First-principles data

hybrid DFT (HSE06) run on tetragonal FeSi2 (I4/mmm, #139) finished: largest atomic spin magnetic moment = 2.231 μB
r²SCAN+rVV10 run on monoclinic OsS2Br12 (C2/m, #12), with the lattice vectors of OsSe2Br12 finished: largest atomic spin magnetic moment = 1.293 μB
TM run on CrFBr2 (Immm) finished: largest atomic spin magnetic moment = 2.873 μB
hybrid DFT (HSE06) run on rhombohedral Li2MnTeO6 (R3, #146), parallel spins finished: largest atomic spin magnetic moment = 2.932 μB
HSEsol run on β-O (R-3m), +2% biaxial strain in the (0001) plane finished: largest atomic spin magnetic moment = 0.830 μB
DFT (r2SCAN) run on cubic Mn2CoPb (F-43m, #216), with the lattice vectors of Mn2CoGe finished: largest atomic spin magnetic moment = 3.506 μB
DFT-PBEsol run on trigonal Ba2CoZnO2S2 (P3m1, #156), with the lattice vectors of Sr2CoZnO2S2 finished: largest atomic spin magnetic moment = 2.215 μB
LDA+U run on rhombohedral CrNiF6 (R-3, #148), (0001) in-plane biaxial strain of -3%, no out-of-plane cell relaxation finished: largest atomic spin magnetic moment = 1.921 μB
mBEEF run on cubic BaVS3 (Pm-3m, #221), at 2 GPa (remark: doubtful) finished: largest atomic spin magnetic moment = 1.343 μB
PBE0 run on monoclinic Cu2MnSiSSe3 (Cm, #8) finished: largest atomic spin magnetic moment = 4.474 μB
hybrid DFT (HSE06) run on trigonal BaDyO6I (P312, #149) finished: largest atomic spin magnetic moment = 4.911 μB
TPSS run on cubic Cs2LiFeCl6 (Fm-3m, #225) (remark: not the ground state) finished: largest atomic spin magnetic moment = 3.908 μB
hybrid DFT (HSE06) run on CoGa2S4 (I-4), spins up-up-down finished: largest atomic spin magnetic moment = 2.473 μB
DFT (r2SCAN) run on tetragonal YbFe2Ge2 (I4/mmm, #139), ↑↓↑↓ spin stacking of (001) planes finished: largest atomic spin magnetic moment = 2.702 μB, energy relative to the ferromagnetically initialized state = 6.64 meV per Fe atom
rVV10 run on hexagonal MnNiGe (P6_3/mmc, #194), udud magnetic order finished: largest atomic spin magnetic moment = 2.892 μB, energy relative to the solution from a ferromagnetic initial guess = 84.71 meV per Mn atom
DFT (LDA) run on LiZnFeO3 (C2) finished: largest atomic spin magnetic moment = 3.722 μB
HSE12 run on orthorhombic Cs3RbIr2Cl2Br10 (Pmm2, #25) finished: largest atomic spin magnetic moment = 0.769 μB
DFT-PBEsol run on rhombohedral TaNbV2Se6 (R3, #146) (remark: doubtful) finished: largest atomic spin magnetic moment = 1.377 μB
hybrid DFT (HSE06) run on cubic Co2O3 (Ia-3, #206), with the lattice vectors of Mn2O3 finished: largest atomic spin magnetic moment = 1.968 μB
hybrid DFT (HSE06) run on rhombohedral BaMoF6 (R-3, #148) finished: largest atomic spin magnetic moment = 1.729 μB
DFT (LDA) run on tetragonal Ti2Ag2CoCuAl2 (P-4m2, #115) (remark: doubtful) finished: largest atomic spin magnetic moment = 0.000 μB
hybrid DFT (HSE06) run on Ti2Mn2Ir2GaAl (P-4m2), on the lattice of Ti2Mn2Co2GaAl finished: largest atomic spin magnetic moment = 1.235 μB
WC run on rhombohedral CsFeF6 (R-3, #148) finished: largest atomic spin magnetic moment = 2.344 μB
HSE03 run on monoclinic Mn2HfZr2S8 (C2/m, #12) finished: largest atomic spin magnetic moment = 4.392 μB